DFT results

r2SCAN meta-GGA predicts that the (111) surface of B20 RuGe (P213) (ending in Ge over Ru, from the bulk band edges) has an electron affinity (EA) of 4.37 eV.
HSE06 hybrid DFT predicts that the (111) surface plane of Cu2Ti3O8 (C2/m) (outermost layer O, subsurface CuTiO2, from the bulk band edges) has an electron affinity (EA) of 4.51 eV.
r²SCAN+rVV10 predicts that the (100) surface plane of Bi2In4S9 (P21/m) (outermost layer BiS3, subsurface BiIn, from the bulk band edges) has an electron affinity (EA) of 4.76 eV.
HSE06 hybrid DFT gives the (001) surface of Mg2HgCdS4 (I-42m) (ending in half a plane of HgCd over 2 S, from the bulk band edges) an electron affinity (EA) of 4.25 eV.
HSE06 hybrid DFT predicts that the (100) surface of Ca(NH3)2(BH4)2 (Pbcn) (ending in 2 H (out of 3 H) over H, HB (out of NH2B), NH (out of NH2B), H, H (out of 3 H) and Ca, from the bulk band edges) has an electron affinity (EA) of 0.76 eV.
HSE06 hybrid DFT predicts that the (001) surface plane of CsCuBr3 (C2221) (outermost layer Br, subsurface Cu, from the bulk band edges) has an electron affinity (EA) of 5.92 eV.
r²SCAN+rVV10 predicts that the (111) surface plane of GaSbS3 (Pnma) (outermost layer S, subsurface Sb, S and S, from the bulk band edges) has an electron affinity (EA) of 4.82 eV.
r2SCAN meta-GGA gives the (01-11) surface plane of RbK2TbV2O8 (P-3m1) (outermost layer half a plane of Rb, subsurface KO, from the bulk band edges) (remark: 4f levels left out) an electron affinity (EA) of 1.42 eV.
r2SCAN meta-GGA predicts that the (011) surface plane of BaLaAlO4 (P212121) (outermost layer half a plane of O, subsurface O, from the bulk band edges) has an electron affinity (EA) of -0.06 eV.
HSE06 hybrid DFT predicts that the (011) surface plane of Ba3(CO3)Cl4 (Pnma) (outermost layer 2 Cl, subsurface Ba, from the bulk band edges) has an electron affinity (EA) of 1.13 eV.
r2SCAN meta-GGA predicts that the (010) surface of Sr2RhSbO6 (P21/c) (ending in 2 O over Sr, from the bulk band edges) has an electron affinity (EA) of 4.31 eV.
HSE06 hybrid DFT predicts that the (10-10) surface plane of Ge3Te2Se (P3m1) (outermost layer half a plane of GeTe, subsurface GeSe, from the bulk band edges) has an electron affinity (EA) of 4.01 eV.
HSE06 hybrid DFT predicts that the (0001) surface plane of MnPtF6 (R-3) (outermost layer half a plane of Mn, subsurface 3 F, from the bulk band edges) has an electron affinity (EA) of 5.97 eV.
HSE06 hybrid DFT predicts that the (100) surface plane of LaSb3O9 (Cmcm) (outermost layer 2 O, subsurface LaSb3O5, from the bulk band edges) has an electron affinity (EA) of 5.13 eV.
r2SCAN meta-GGA predicts that the (111) surface of Sr3Pt2O6 (C2/c) (ending in Sr over Sr and 2 O, from the bulk band edges) has an electron affinity (EA) of 0.65 eV.
HSE06 hybrid DFT predicts that the (110) surface plane of Zn3Sb4O6F6 (I-43m) (outermost layer Sb, subsurface O2F (out of O2F2) and ZnSb2O2, from the bulk band edges) has an electron affinity (EA) of 2.57 eV.
r2SCAN meta-GGA predicts that the (010) surface plane of Ge4Se3S (Pmn21) (outermost layer Ge2SeS, subsurface Ge2Se2, from the bulk band edges) has an electron affinity (EA) of 3.60 eV.
r2SCAN meta-GGA gives the (11-20) surface plane of 10H-SiC (P3m1) (outermost layer SiC, subsurface SiC, from the bulk band edges) an electron affinity (EA) of 3.73 eV. Experiment gives SiC (6H, P63mc) an electron affinity of 3.8 eV.
r2SCAN meta-GGA gives the (210) surface plane of Mg3NF3 (Pm-3m) (outermost layer Mg2NF, subsurface MgF2, from the bulk band edges) an electron affinity (EA) of 0.71 eV.
r2SCAN meta-GGA gives the (13-1) surface plane of Ag2Mg2SeO6 (C2/m) (outermost layer O, subsurface 2 O, from the bulk band edges) an electron affinity (EA) of 4.49 eV.
HSE06 hybrid DFT predicts that the (210) surface plane of Cu3N (Pm-3m) (outermost layer Cu, subsurface Cu2N, from the bulk band edges) has an electron affinity (EA) of 4.41 eV.
HSE06 hybrid DFT gives the (110) surface plane of AgPdAuF6 (P42nm) (outermost layer F, subsurface 2 F, from the bulk band edges) an electron affinity (EA) of 6.52 eV.
HSE06 hybrid DFT gives the (100) surface of Cu2In2O5 (Pna21) (ending in half a plane of O over Cu, In, half a plane of O, O, 2 O, In, Cu, Cu, In, 2 O, O, 2 O, In, Cu, Cu, In, 2 O and O, from the bulk band edges) an electron affinity (EA) of 4.50 eV.
r2SCAN meta-GGA predicts that the (101) surface plane of BaHo2PdO5 (P4/mbm) (outermost layer Ho, subsurface O, from the bulk band edges) (remark: 4f levels left out) has an electron affinity (EA) of 1.76 eV.